Calculated properties

r2SCAN molecular dynamics predicts that the recoil ejection of Cl from the surface of rearranged form of amorphous Si3N4 with NH2 and NH, then modified (added HCl: 3.4 per nm²) (kick along the outward normal to the Cl atom, which has no covalent bonds to the surface and lies 1.36 Å below the highest atom, 1.16 nm² cell at 0 K, one trajectory after a recoil of 5.67 eV) (remark: a learned potential made the glass) has an atomic-sphere magnetic moment of the Cl at t = 10.3 fs of 0.00 Bohr magnetons, an atomic-sphere magnetic moment of the Cl at t = 19.3 fs of 0.00 Bohr magnetons, an atomic-sphere magnetic moment of the Cl at t = 28.3 fs of 0.00 Bohr magnetons, an atomic-sphere magnetic moment of the Cl at t = 38.8 fs of 0.00 Bohr magnetons, an atomic-sphere magnetic moment of the Cl at t = 49.3 fs of 0.00 Bohr magnetons and an atomic-sphere magnetic moment of the Cl at t = 59.8 fs of 0.00 Bohr magnetons.